Computed values

| Formula | Space group | Theory | m_e* [m_e] |
|---|---|---|---|
| Li5PtO4 | P-1 | r²SCAN | 19.00 |